Calculated properties

gaseous SiEt(OMe)2 (name: ethyldimethoxosilicon) was studied in binary-encounter-Bethe (BEB) theory on G0W0 levels//ωB97X-D3(BJ) (remark: not checked against measurements), where its electron impact energy at maximum σ<sub>ion</sub> equals 76 eV. The lithium–nitrogen complex (LiZn–NO) in wurtzite ZnO (charge -1, spin 1/2, about C3v symmetry, nucleus: Zn with 1 N at 1.93 Å and 3 O at 1.98 to 2.02 Å, 1.93 Å from the atom with the most spin, mean of 3 alike) was studied in r2SCAN on HSE06 geometries (remark: the isotropic part lacks core polarization), where its isotropic hyperfine coupling constant of ⁶⁷Zn equals -28.6 MHz and its Zn-67 anisotropic HFCC A<sub>dip</sub> (A∥ = A<sub>iso</sub> + 2A_dip) equals -2.77 MHz. Within PBEsol at r2SCAN's lattice, the boron–vacancy complex (BGa–VGa) in zincblende GaAs (charge -1, Cs symmetry, local vibrational mode: the 2nd highest of 3) is found to have a harmonic wavenumber for a supercell of 64 lattice sites with single-k-point sampling of 487 cm⁻¹. Within DFT-r2SCAN, a C vacancy with added 2 H near the interface of SiO2 on the polar faces of 4H-SiC (3.8 Å deep in 4H-SiC, interface 1, Si-face (0001) 4H-SiC/SiO<sub>2</sub>) (remark: one site in one model; a metastable level in HSE06; the same calculation in HSE06 missed its lab check) is found to have an E(0/-1) − E<sub>V</sub> in terms of the 4H-SiC valence band edge of 2.48 eV and an E(-1/-2) − E<sub>V</sub> in terms of the 4H-SiC valence band edge of 2.53 eV. wurtzite ZnO alloyed with Na and Sc at 8.33% and 8.33% of the cation sites, respectively (fully relaxed, single Zn<sub>40</sub>Na<sub>4</sub>Sc<sub>4</sub>O<sub>48</sub> SQS, single domain) was studied in DFT-HSE06 (remark: not checked against measurements), where its elastic tensor component C<sub>11</sub> equals 190 GPa, its elastic tensor component C<sub>12</sub> equals 111 GPa, its elastic tensor component C<sub>13</sub> equals 94 GPa, its elastic tensor component C<sub>33</sub> equals 166 GPa and its elastic tensor component C<sub>44</sub> equals 41 GPa. Within HSE06 band edges on the r2SCAN+rVV10 line-up, a shorted metal-ferroelectric-metal structure of Pca2_1 ZrO<sub>2</sub>(001) with Mo(110) as top and bottom electrodes (8 cation planes thick, bcc Mo strained to fit the film, abrupt single-domain model, polarization counted from cubic fluorite, with 1/2 O removed for each outermost cation at its top interface, polarized away from the top interface) (remark: this method missed its lab check) is found to have an electron Schottky barrier height with polarization pointing away from the interface of 1.75 eV, a Φ<sub>n</sub> (P pointing toward the interface) of 1.82 eV, a Schottky barrier for holes Φ<sub>Bp</sub> (P away from the contact) of 3.80 eV and a hole barrier Φ<sub>h</sub> at the interface with positive bound polarization charge of 3.73 eV. the gas-phase insertion Pt(CH3)3Cp + SiHCl → Pt(SiHClCH3)(CH3)2Cp was studied in PBE0-D3(BJ)//ωB97X-D3(BJ) (remark: the same calculation in ωB97M-V missed its lab check on transition metals' reaction enthalpies), where its H(products) − H(reactants) at 298 K equals -347.6 kJ mol⁻¹. an antiparallel bilayer of PtS2 sliding from AbC AcB to AbC BaC stacking (under a vertical pressure of 4 GPa, sites lettered from the bottom, anions in capitals) was studied in optB86b-vdW (remark: not checked against measurements; this method probably binds layers somewhat too strongly), where its sliding barrier ΔE equals 56.91 meV per unit cell and its sliding energy barrier per unit area equals 5.232 meV/Å^2. Within r2SCAN with HSE06 band edges, molybdenum replacing gallium (MoGa) in GaAl<sub>3</sub>P<sub>4</sub> (P-43m, #215) (alloy with an ordered atomic arrangement) (remark: such peaks were too low in GaN) is found to have an emission maximum assuming radiative hole capture by a center of charge 0 of 1.26 eV. The band of the bend of SiH bonded to three Si (16 modes per cell) on H-terminated Si(100)-(2×1) (one H per dimer atom) (in-plane cell area of 1.2 nm²) was studied in DFT-PBEsol (remark: not checked against measurements), where its IR intensity per cell with the field normal to the surface equals 1.0 km/mol. Within B2GP-PLYP-D3(BJ)//ωB97X-D3(BJ), dissociation of hexafluoroacetylacetonate from ZrCl<sub>3</sub>(hfac) in the gas phase (hfac: hexafluoroacetylacetonato) (remark: not checked against measurements) is found to have a BDE at 0 K of 5.37 eV. Within rev-vdW-DF2, adsorbed H atom on B-precovered Mo(321), B precoverage 16.2 × 10¹⁴ cm⁻² (in-plane cell area 1.11 nm²) (remark: the search may have missed a lower arrangement of the layer) is found to have a closest H(ads)–Mo(surf) contact of 1.93 angstrom.